Simulation summary

compound & space group & theory & computed minimum direct band gap (G0W0+SOC) [eV] & computed energy of the minimum direct gap above E$_g$ in G₀W₀ with SO coupling [eV] \\
\hline
brannerite-type CdV2O6 & C2/m & G₀W₀@r2SCAN (with r2SCAN's spin-orbit coupling added) & 3.80 & 0.06 \\